DFT results

At the r2SCAN meta-GGA level, Ni interstitial in amorphous SiBCN with an H content of 8% (for q = +2, averaged over cells with only the lowest-energy site of each counted) (remark: the glass is a bond-switching model; the guest binds to a flaw of the glass in some cells; an electronic state is unsure) shows a Q_B(Ni) of 0.41 e and a net magnetic moment (spin) of 0.7 μB.
At the r2SCAN meta-GGA level, an extra Ni atom in amorphous Al3O3N (charge +1, mean over cells) (remark: a learned potential made the glass) shows a Bader net charge q_B of Ni at the top of the migration barrier of 0.48 e, a transition-state total magnetic moment for migration of 1 μB, a closest-atom distance from Ni in the transition-state configuration for migration of 1.86 angstrom and a deformation energy of the glass at the diffusion transition state of 3.25 eV.